Calculated properties

rev-vdW-DF2 run on Si2H6 coadsorbed with a pre-existing acetylacetonate adlayer (2.6 acac per nm²) on a Co/Si-terminated CoSi(100) slab, 1.56 nm² cell, acac: acetylacetonate (remark: the surface itself rearranges; the layer rearranges into a higher form than its reference, and a lower one may exist; it may split as it lands) finished: net Bader charge on the adsorbate = -0.07 e, work function change on adsorption = 0.08 eV, highest harmonic wavenumber of the adsorbate = 2085 cm-1
r2SCAN+rVV10 run on Hf(OtBu)4 adsorbed on Si0.5Ge0.5(100)-(2×1), with one H on each dimer atom, coverage 0.41 per nm², intact (remark: one random arrangement of the alloy) finished: net Bader charge on the adsorbate = -0.03 e, vacuum level shift on adsorption = -0.37 eV
r2SCAN+rVV10 run on CF2 on GaN(0001) where there are three Cl to every four outermost Ga atoms, coverage 0.95 per nm², intact (remark: the slab has an unscreened polarization field; a bond of the surface opens) finished: net Bader charge on the adsorbate = -0.24 e, vacuum level shift on adsorption = -0.02 eV
r2SCAN+rVV10 run on WF6/α-Al2O3(0001), hydroxylated (terminal OH: 5.1 nm⁻², bridging OH: 5.1 nm⁻²), coverage 0.73 per nm², intact (remark: at best metastable, as a reacted form is lower in r2SCAN+rVV10) finished: net Bader charge on the adsorbate = -0.28 e, vacuum level shift on adsorption = 0.19 eV
rev-vdW-DF2 run on CH3 adsorbed on CO-precovered Ru(0001) with 9.8 CO per nm², 1.02 nm² cell finished: net Bader charge on the adsorbate = -0.18 e, work function change on adsorption = -0.15 eV, highest harmonic wavenumber of the adsorbate = 2894 cm-1
rev-vdW-DF2 run on SiICH3(ads) on HfSi(210) (Si-term., b < c < a) finished: net Bader charge on the adsorbate = -0.44 e, work function change on adsorption (one adsorbate per 1.07 nm²) = -0.13 eV, highest harmonic wavenumber of the adsorbate = 3039 cm-1
rev-vdW-DF2 run on SiCl3 adsorbed on Si-terminated NiSi2(111) precovered with 7.8 O per nm², 1.15 nm² cell (remark: the surface itself rearranges; the layer rearranges into a lower form than its reference; the layer has a lower arrangement that the search missed; the search may have missed a lower arrangement of the layer; may include a further rebuilding of the surface) finished: net Bader charge on the adsorbate = -0.05 e, work function change on adsorption = 0.15 eV, highest harmonic wavenumber of the adsorbate = 509 cm-1
r2SCAN+rVV10 run on hexafluoroacetylacetone (enol) adsorbed on hydroxylated rutile SnO2(110), with 4.7 terminal OH and 4.7 bridging OH per nm², coverage 0.78 per nm², intact finished: net Bader charge on the adsorbate = -0.02 e, vacuum level shift on adsorption = -0.06 eV
rev-vdW-DF2 run on SiH3SiH2SiH2/Si-terminated TaSi2(10-12) with an Ta precoverage of 17.7 nm⁻², 1.53 nm² cell (remark: a bond is so stretched that an adsorbate may be little more than its pieces; an adsorbed state may be short-lived; the layer has a lower arrangement that the search missed) finished: net Bader charge on the adsorbate = -1.18 e, work function change on adsorption = -0.14 eV, highest harmonic wavenumber of the adsorbate = 2168 cm-1
rev-vdW-DF2 run on adsorbed AlH(CH3) on IrAl(110) (mixed Al/Ir termination, F precoverage 9.8 nm⁻²), 1.02 nm² cell (remark: the surface itself rearranges; the layer rearranges into a higher form than its reference, and a lower one may exist; the layer has a lower arrangement that the search missed; the search may have missed a lower arrangement of the layer; may include a further rebuilding of the surface) finished: net Bader charge on the adsorbate = 1.44 e, work function change on adsorption = -0.60 eV, highest harmonic wavenumber of the adsorbate = 3033 cm-1
r2SCAN+rVV10 run on adsorption structure of HfI4 on bare, non-hydroxylated m-HfO2(-111), coverage 0.76 per nm², intact finished: net Bader charge on the adsorbate = -0.03 e, vacuum level shift on adsorption = 0.88 eV
rev-vdW-DF2 run on MoOCl3 on Al/Mo(110) at an Al precoverage of 14.3 atoms/nm², 1.12 nm² cell (remark: it may split as it lands) finished: net Bader charge on the adsorbate = -2.59 e, work function change on adsorption = 0.46 eV, highest harmonic wavenumber of the adsorbate = 626 cm-1
rev-vdW-DF2 run on CH3N(CH3)CH2CH2NCH3(ads) on Ni2Al3(10-11) with Al termination finished: net Bader charge on the adsorbate = -1.03 e, work function change on adsorption (one adsorbate per 1.21 nm²) = -1.06 eV, highest harmonic wavenumber of the adsorbate = 3029 cm-1
rev-vdW-DF2 run on MoH2(cyclo[CCHCHCHCH])Cp adsorbed on Mo/Si-terminated tetragonal MoSi2(110) (remark: an adsorbate's ring lies on the surface, and has nearly left its metal) finished: net Bader charge on the adsorbate = -0.80 e, work function change on adsorption (one adsorbate per 1.61 nm²) = -0.59 eV, highest harmonic wavenumber of the adsorbate = 3157 cm-1
rev-vdW-DF2 run on H2O on Rh(211) precovered with C5HF6O2 (hfac) at 1.7 per nm², 1.78 nm² cell, hfac: hexafluoroacetylacetonate (remark: the layer rearranges into a lower form than its reference; the search may have missed a lower arrangement of the layer) finished: net Bader charge on the adsorbate = 0.11 e, work function change on adsorption = -0.17 eV, highest harmonic wavenumber of the adsorbate = 3610 cm-1
r2SCAN+rVV10 run on Cl2 on the (101) surface of α-cristobalite SiO2 carrying 4.9 F atoms per nm², coverage 0.61 per nm², intact finished: net Bader charge on the adsorbate = 0.01 e, vacuum level shift on adsorption = -0.05 eV